Calculated properties

Ba4Cu3Ga [Pmm2] | DFT-r2SCAN | occupation n_5p per Ba atom: 6.0 | DOS-weighted average of E − EF over occupied Ba 5p states: -14.27 eV | occupation n_3d per Cu atom: 9.8 | DOS-weighted average of E − EF over occupied Cu 3d states: -2.81 eV | occupation n_4s per Ga atom: 1.6 | DOS-weighted average of E − EF over occupied Ga 4s states: -5.77 eV
CsAgO [I4/mmm] | DFT-HSE06 | calculated minimum vertical gap between the valence and conduction bands: 2.74 eV | calculated fundamental gap including spin–orbit effects: 2.73 eV